Calculated properties

formula  space group  system  method  remark  result
ordered Ge$_{0.4375}$Si$_{0.5625}$  Pm, #6  -  r2SCAN  -  C$_{44}$ 48.3 GPa; C$_{55}$ 76.6 GPa; C$_{66}$ 76.5 GPa; C$_{15}$ 0.0 GPa; C$_{25}$ 0.0 GPa; C$_{35}$ 0.0 GPa
Mg$_2$Sn$_3$O$_8$  P6$_3$mc, #186  conduction electrons  HSE06 + SOC  -  Seebeck coefficient α for a doping density of 1e+18/cm³ at 900 K -487 uV/K; Seebeck coefficient α for a doping density of 1e+19/cm³ at 900 K -292 uV/K; Seebeck coefficient α for a doping density of 1e+20/cm³ at 900 K -120 uV/K
Ti$_3$O$_3$N$_2$  Cm, #8  temperature: 300 K  r2SCAN  -  κ$_L$,a 8.2 W/m-K; lattice thermal conductivity κ$_l$ in the b direction 9.9 W/m-K; phonon thermal conductivity parallel to c 10 W/m-K
NiC$_6$N$_2$H$_4$Br$_2$  Pmc2$_1$, #26  -  r²SCAN+rVV10  -  nearest-neighbour bond length d(C–H) 1.08 Å; nearest-neighbour bond length d(C–N) 1.15 Å; shortest C–C distance 1.38 Å; nearest-neighbour bond length d(Ni–N) 1.97 Å; nearest-neighbour bond length d(Ni–Br) 2.56 Å
β-PbO  -  -  r²SCAN+rVV10 and r²SCAN  -  wavenumber of the most intense infrared band 74 1/cm; highest infrared intensity among the vibrational modes 805 km/mol; IR intensity summed over all modes 1800 km/mol; frequency of the highest polar LO mode 534 1/cm
Al$_5$C$_3$N  P6$_3$/mmc, #194  -  r2SCAN  -  formation energy -0.49 eV atom⁻¹
Ba$_2$YGaTe$_5$  Cmc2$_1$, #36  -  HSE06 + SOC  -  a-axis electrical conductivity per relaxation time σ/τ of the undoped material at 600 K 0.0019 ×10¹⁸ per Ω m s; a-axis electrical conductivity per relaxation time σ/τ of the undoped material at 900 K 0.056 ×10¹⁸ per Ω m s; intrinsic electrical conductivity in the b direction divided by the relaxation time at 600 K 0.00060 ×10¹⁸ per Ω m s; intrinsic electrical conductivity in the b direction divided by the relaxation time at 900 K 0.014 ×10¹⁸ per Ω m s; undoped electrical conductivity over relaxation time along the c axis at 600 K 0.00099 ×10¹⁸ per Ω m s; undoped electrical conductivity over relaxation time along the c axis at 900 K 0.026 ×10¹⁸ per Ω m s
Pd$_3$P$_2$Se$_6$S$_2$  P-3m1, #164  conduction electrons  r²SCAN + SOC  -  (S²σ/τ)_max at T = 300 K 13 ×10¹⁰ W/(m K² s); (S²σ/τ)_max at T = 600 K 28 ×10¹⁰ W/(m K² s); (S²σ/τ)_max at T = 900 K 39 ×10¹⁰ W/(m K² s)
Ba$_2$ScO$_3$F  I4mm, #107  p-type conduction  HSE06 + SOC  -  Seebeck coefficient α for a doping density of 1e+18/cm³ at 600 K 729 uV/K; Seebeck coefficient α for a doping density of 1e+19/cm³ at 600 K 530 uV/K; Seebeck coefficient α for a doping density of 1e+20/cm³ at 600 K 334 uV/K; Seebeck coefficient α for a doping density of 1e+21/cm³ at 600 K 154 uV/K
pyrargyrite Ag3SbS3  R3c  -  r²SCAN + SOC  The undoped crystal's own electrons and holes change the coefficient by 10 μV/K or more up to 10¹⁸ per cm³ at 900 K, and the second set's often at heavier doping and lower temperature too. Those values hang on the gap, and on giving electrons and holes the same relaxation time. r2SCAN usually makes a gap too narrow. HSE06 gives these bands a gap of 1.44 eV  intrinsic thermopower at 600 K with a scattering rate proportional to the density of states 515 uV/K; intrinsic thermopower at 900 K with a scattering rate proportional to the density of states 402 uV/K
Sr$_3$ZnGe$_2$O$_8$  P-3m1, #164  -  r2SCAN  has imaginary modes  optical dielectric constant 3.45; refractive index (RI) 1.86; birefringence 0.064; electronic zero-frequency reflectivity R(0) 0.090; electronic part of the polarisability (α$_{el}$) 20.5 Å³ per formula unit; frequency of the highest polar LO mode 926 1/cm
AgBSe2  I-42d  -  r2SCAN  -  n (E ⊥ c) 2.887; index of refraction for c-polarized light 2.752
MgCrSe$_2$  P4/mmm, #123  temperature: 300 K  r2SCAN  -  phonon frequency below which 50% of the heat is carried for a grain size of 100 nm 89 1/cm; phonon frequency below which 90% of the heat is carried for a grain size of 100 nm 144 1/cm
grattarolaite (Fe$_3$O$_3$(PO$_4$))  -  -  r²SCAN+U  -  one-dimensional r.m.s. amplitude of vibration of iron atoms at 298 K 0.073 Å; one-dimensional r.m.s. amplitude of vibration of phosphorus atoms at 298 K 0.075 Å; one-dimensional r.m.s. amplitude of vibration of oxygen atoms at 298 K 0.102 Å
SrRuTeO$_6$  P312, #149  -  r2SCAN  -  nearest-neighbour bond length d(Te–O) 1.95 Å; nearest-neighbour bond length d(Ru–O) 1.99 Å; nearest-neighbour bond length d(Sr–O) 2.55 Å
Mg$_3$Al$_2$N$_4$  C2/c, #15  temperature: 300 K  r2SCAN  -  cubic anharmonicity of the forces at classical thermal amplitudes as a percentage of the harmonic term 13; Γ$_{4ph}$ as a percentage of Γ$_{total}$ for heat-carrying phonons 10; percentage contribution of tunneling to thermal conductivity 10
Ag$_2$HgSnSe$_3$S  Cm, #8  -  r²SCAN + SOC  The undoped crystal's own electrons and holes change the coefficient by 10 μV/K or more up to 10¹⁸ per cm³ at 300 K, up to 10¹⁹ at 600 K and up to 10²⁰ at 900 K, and the second set's often at heavier doping and lower temperature too. Those values, of which some even have their sign reversed, hang on the gap, and on giving electrons and holes the same relaxation time. r2SCAN usually makes a gap too narrow. HSE06 gives these bands a gap of 0.57 eV  undoped σ/τ along the least conducting axis at 300 K 0.081 ×10¹⁸ per Ω m s; undoped σ/τ along the least conducting axis at 600 K 0.71 ×10¹⁸ per Ω m s; undoped σ/τ along the least conducting axis at 900 K 1.9 ×10¹⁸ per Ω m s
LiZnPS$_4$  I-4, #82  temperature: 600 K  r2SCAN  -  κ$_L$,a 2.0 W/m-K; lattice thermal conductivity κ$_l$ in the b direction 2.0 W/m-K; phonon thermal conductivity parallel to c 2.6 W/m-K
Mg$_6$Sn$_2$Si  Immm, #71  -  r2SCAN  -  optical dielectric constant 14.5; ionic dielectric constant ε$_{ion}$ 7.06; refractive index (RI) 3.81; birefringence 0.018; electronic zero-frequency reflectivity R(0) 0.341; electronic part of the polarisability (α$_{el}$) 42.5 Å³ per formula unit
La$_2$NiO$_4$  I4/mmm, #139  -  PBEsol+U  -  static ε$_r$ 49.9
CaYO$_2$(O$_2$)  Cm, #8  -  HSE06  -  optical dielectric constant 3.20; refractive index (RI) 1.79; birefringence 0.179; electronic zero-frequency reflectivity R(0) 0.080; electronic part of the polarisability (α$_{el}$) 8.44 Å³ per formula unit
Al$_2$WO$_6$  P4$_2$/mnm, #136  conduction electrons  HSE06 + SOC  -  Seebeck coefficient α for a doping density of 1e+18/cm³ at 600 K -599 uV/K; Seebeck coefficient α for a doping density of 1e+19/cm³ at 600 K -402 uV/K; Seebeck coefficient α for a doping density of 1e+20/cm³ at 600 K -212 uV/K; Seebeck coefficient α for a doping density of 1e+21/cm³ at 600 K -71 uV/K
Mg3Ni2Ga  Fd-3m  -  r2SCAN  without LO-TO splitting  maximum zone-center phonon frequency (no LO-TO splitting) 302 1/cm
Y$_2$SiO$_4$S  Pbcm, #57  -  r2SCAN  -  nearest-neighbour bond length d(Si–O) 1.63 Å; nearest-neighbour bond length d(Y–O) 2.31 Å; nearest-neighbour bond length d(Y–S) 2.71 Å